Simulation summary

Formula  Space group  Case  experiment  Method  Result
MgZrO₃ (magnesium zirconate)  R3̄c, #167  -  -  HSE06+BSE  n(589 nm) with excitonic effects 2.085
Sc₃In₃TiSe₈  R3̄m, #166  -  -  MACE-MPA-0 (machine-learned potential)  cell volume per atom 27 A^3/atom
YAg₂Si₂  I4/mmm, #139  -  -  PBEsol  density of electronic states g(E) within roughly 0.2 eV on either side of the Fermi level 0.208 states/eV per atom; Hill-averaged shear modulus G_H 57.83 GPa; VRH-averaged elastic modulus E 148.2 GPa; elastic stiffness constant C11 171.3 GPa; elastic stiffness constant C12 71.83 GPa; elastic stiffness constant C13 85.39 GPa
TaMo₃Ru₁₀Co₂  I4/mmm, #139  -  -  optB88-vdW  density of electronic states g(E) within roughly 0.4 eV on either side of the Fermi level 1.012 states/eV per atom
θ-Al₂Cu  -  [100] axis strained by -2.25%, remaining dimensions unchanged  -  r2SCAN  average nearest-neighbor distance ⟨d_NN⟩ 2.488 Å; minimum first-shell distance around Cu 2.406 Å; largest Cu–ligand distance in the first coordination shell 2.534 Å
MnB2  P6/mmm  -  ordered moment = 2.6 μB (for Mn, 77 K)  optB88-vdW  density of electronic states g(E) within roughly 0.4 eV on either side of the Fermi level 0.282 states/eV per atom; largest single-site spin moment (m_max) 2.275 μB
LuFeGe₂  Cmcm, #63  -  -  vdW-DF2  calculated E_gap 0.0 eV
BeCd₃S₄  I4̄2m, #121  uniaxial strain ε = -1% along [110]  -  AM05  m_h* (harmonic average over directions) 0.397 m_e